Computed values

BaAl2Te4 (P4/nbm, tetragonal) by HSE06+D3 → magnetic moment per atom 0.00 Bohr magnetons per atom
Pd6Te (R-3m) by DFT (r2SCAN) → magnetic moment per atom 0.00 Bohr magnetons per atom
YZn2 (Fd-3m, cubic) by DFT (r2SCAN) → magnetic moment per atom 0.00 Bohr magnetons per atom
magnesium molybdate (P-1, triclinic) by DFT (r2SCAN) → magnetic moment per atom 0.00 Bohr magnetons per atom
Cs6OBr4 (R-3c, rhombohedral) by DFT (r2SCAN) → magnetic moment per atom 0.00 Bohr magnetons per atom
Mg2Cu3Ge (P63/mmc) by DFT (r2SCAN) → magnetic moment per atom 0.00 Bohr magnetons per atom
CaPbTe2 (I4_1/amd, tetragonal) by r²SCAN+rVV10 → magnetic moment per atom 0.00 Bohr magnetons per atom
CaAgBi (P6_3/mmc, hexagonal) by DFT (r2SCAN) → magnetic moment per atom 0.00 Bohr magnetons per atom
LaZnGa (P6_3/mmc, hexagonal) by r²SCAN+rVV10 → magnetic moment per atom 0.00 Bohr magnetons per atom
Sc3VO6 (Ia-3) by r²SCAN+U → magnetic moment per atom 0.00 Bohr magnetons per atom
Fe3Co4Ge (P4/nmm) by DFT (r2SCAN) → magnetic moment per atom 1.96 Bohr magnetons per atom
Zn2TaN3 (Cmc2_1, orthorhombic) by hybrid DFT (HSE06) → magnetic moment per atom 0.00 Bohr magnetons per atom
YCoW2O8 (P-1, triclinic) by r²SCAN+U (remark: the magnetic order is undecided) → magnetic moment per atom 0.17 Bohr magnetons per atom
calcium orthogermanate (Pbam, orthorhombic) by r²SCAN+rVV10 → magnetic moment per atom 0.00 Bohr magnetons per atom
Y3S2 (R-3m) by DFT (r2SCAN) → magnetic moment per atom 0.23 Bohr magnetons per atom
LaAuGe (P6_3mc, hexagonal) by r²SCAN+rVV10 → magnetic moment per atom 0.00 Bohr magnetons per atom